First-principles data

r²SCAN predicts that NaBaSc(BO₃)₂ [R-3] has an electrons per atom (filled shells, O 2p) of 5.1 and a band centre from the valence band top (filled shells, O 2p) of -2.66 eV.